DFT results

| formula | symmetry | theory | result |
|---|---|---|---|
| Ir3 Mg1 Rh4 | C2/m | r²SCAN | plasma frequency 5.75 eV; rms Fermi velocity 4.64 ×10⁵ m/s; resistivity times mean free path 7.48 ×10⁻¹⁶ Ω m²; lowest plasma frequency 4.75 eV; highest plasma frequency 6.38 eV; resistivity times mean free path along best axis 6.29 ×10⁻¹⁶ Ω m² |
| Ce1 O4 Rb2 Sr1 | P2/m | r2SCAN with spin–orbit coupling | valence spin splitting 0.00 meV; valence spin splitting coefficient α 0.00 eV Å; conduction spin splitting 0.00 meV; conduction spin splitting coefficient α 0.00 eV Å |
| Cu2 Mg1 Mn1 S4 | I-42m | HSE | calculated band gap 0.00 eV |
| I6 Pd1 Rb2 | Fm-3m | r2SCAN+rVV10 | calculated band gap 0.00 eV |
| Sc6GaAl3 | P21/m | r²SCAN | states at the Fermi level 0.65 per eV per atom |
| Br5 Fe1 Rb3 | Ibam | r2SCAN+U+rVV10 | net magnetic moment 0.00 μB/atom |
| Cu4 Nb5 Si4 | I4/m | r²SCAN | electrons per atom (filled shells, Nb 4d) 4.4; band centre from the Fermi level (filled shells, Nb 4d) -2.46 eV; electrons per atom (filled shells, Cu 3d) 9.7; band centre from the Fermi level (filled shells, Cu 3d) -3.80 eV; electrons per atom (filled shells, Si 3p) 3.1; band centre from the Fermi level (filled shells, Si 3p) -3.84 eV |
| Na2 Po1 | Fm-3m | r2SCAN+rVV10 | nearest neighbours (Na–Po) 3.21 Å |
| Ba2 Ga1 Pd2 | R-3m | r2SCAN+rVV10 | mean Bader basin volume (Ba) 46.4 Å³; mean Bader basin volume (Pd) 24.1 Å³; mean Bader basin volume (Ga) 18.2 Å³ |
| Ti2W2Mn | I4/mmm | r²SCAN | mean Bader charge (Ti) 1.13 e; mean Bader charge (W) -0.69 e; mean Bader charge (Mn) -0.87 e |
| C2H6SeSCl2 | P2_1 | r2SCAN+rVV10 | calculated least direct gap 3.00 eV |
| Ag1 F8 Ga1 Hg2 | C2/m | r²SCAN | volume 14.8 Å³/atom |
| Cu5 Ge2 Ni1 | Pbam | r²SCAN | formation energy -0.01 eV/atom |
| Ag3 N5 O6 | Cmc2_1 | r²SCAN | energy above hull 168 meV/atom; cohesive energy 3.59 eV/atom; density 4.53 g/cm³ |
| YThPd2 | Amm2 | r²SCAN | absorption of a small sphere in water (400 to 700 nm) 19 μm²/μm³; absorption of a small sphere in water (700 to 1350 nm) 7.3 μm²/μm³ |
| Cu3 O4 Si1 | I-42m | r²SCAN | resistivity times mean free path along worst axis 72.0 ×10⁻¹⁶ Ω m²; spin polarisation of current -100 % |